First-principles data

* ZnMgAu2 (space group P4/mmm, no. 123): SevenNet-l3i5 (machine-learned potential) elastic constant C11 86.11 GPa, elastic constant C12 93.86 GPa, elastic constant C13 96.23 GPa, elastic constant C33 91.53 GPa, elastic constant C44 12.85 GPa
* MoVTi2C4 (space group C2/m, no. 12): r2SCAN lattice constant a 10.10 Å, lattice constant b 3.022 Å, lattice constant c 5.233 Å, density 6.136 g/cm³, mean distance to the nearest neighbour 2.120 Å, β of the conventional cell 99.98 °
* AuAgBr4 (space group C2/m, no. 12): HSE06+D3(BJ) onset of strong absorption (10 per μm) 1.484 eV, reflectance at 589 nm 45.67 %, refractive index at 589 nm 0.674, extinction coefficient at 589 nm 1.469, refractive index at 193 nm 2.095, extinction coefficient at 193 nm 0.433
* TaAuLi2Se2S2 (space group Fmm2, no. 42): r²SCAN+SOC electron effective mass 0.37 m_e
* VHfSe4 (space group P21/m, no. 11), in the ferromagnetic phase: r²SCAN+D3(BJ) (remark: doubtful: it includes the strain energy of another functional's geometry) formation energy -1.2 eV/atom
* FeY6O12 (space group R-3, no. 148): r2SCAN density of states within about 0.4 eV of the Fermi level 0.384 states/eV per atom, spin polarisation near the Fermi level -47.99 %
* half-Heusler ErNiSb (space group F-43m), -1% biaxial strain in the (110) plane: HSE06 largest spin moment on one atom 3.015 μB, energy relative to the unstrained cell 2.714 meV/atom, mean in-plane stress, positive in tension -2.147 GPa
* Al4AuNiSr2 (space group Amm2, no. 38): r2SCAN longest distance from Al to its first shell of neighbours 2.997 Å
* Ti2P2O9 (space group P21/c): HSE06 shortest distance from Ti to its first shell of neighbours 1.702 Å, longest distance from Ti to its first shell of neighbours 1.970 Å
* ZnHg2MgTe4 (space group R3m, no. 160), ordering with R3m symmetry, 30% of pairs unlike: PBEsol volume 33 Å³/atom
* ScInB2N4 (space group I-42m, no. 121): PBEsol lowest optical phonon at the zone centre (negative if imaginary) 209.5 cm⁻¹, mean electronic relative permittivity 7.950, long-wavelength refractive index (mean over directions) 2.820, birefringence (extraordinary less ordinary index) 0.449
* A15 SnNb3, ε_biax = +3% in the (001) plane: PBEsol density of states within about 0.2 eV of the Fermi level 1.215 states/eV per atom, mean in-plane stress, positive in tension 7.910 GPa
* K3TeO3F3 (space group R3), -3% biaxial strain in the (0001) plane: SevenNet-l3i5+D3(BJ) (machine-learned potential) volume 17 Å³/atom
* Bi2RuFeO6 (space group C2/m): MACE-MPA-0 (machine-learned potential) (remark: without LO-TO splitting) highest zone-center phonon 577 cm-1
* Fe4CoPt3 (space group P4/mmm): HSE06 volume 14 Å³/atom
* 3C-SiC (space group F-43m, no. 216), ε_biax = +2% in the (111) plane: AM05 electron effective mass 0.29 m_e [expt.: unstrained SiC (zincblende, F-43m): electron mass 0.31 m_e]
* orthorhombic Cu2GeSe3, uniaxial strain ∥ [010]: +0.75%: r2SCAN density of states within about 0.2 eV of the Fermi level 0.127 states/eV per atom, energy relative to the unstrained cell 0.292 meV/atom, uniaxial stress, positive in tension 0.648 GPa
* CuCo (space group Pmma, no. 51), P = 20 GPa: LDA density of states within about 0.2 eV of the Fermi level 0.989 states/eV per atom, mean Fermi velocity 2.555 10⁵ m/s, spin polarisation near the Fermi level -59.99 %, largest spin moment on one atom 1.410 μB
* TaCa2ScO6 (space group Fm-3m, no. 225): BEEF-vdW formation energy -3.2 eV/atom
* C54H58Sn2 (space group P-1): LDA electron effective mass 1.31 m_e
* FeCo3Si2 (space group C2/m), C2/m order with 47% unlike pairs: r2SCAN (remark: doubtful) density of states within about 0.4 eV of the Fermi level 0.344 states/eV per atom, spin polarisation near the Fermi level -26.42 %, largest spin moment on one atom 3.153 μB
* InVSbF6 (space group P3, no. 143), up-up-down magnetic order: MS1 largest spin moment on one atom 2.664 μB, energy relative to the parallel start -0.303 meV per V atom
* perovskite CaRbH3: HSE03 computed band gap 4.2 eV
* CO2 (space group Pa-3), at 1.5 GPa: r²SCAN+D3(BJ) electron effective mass 0.72 m_e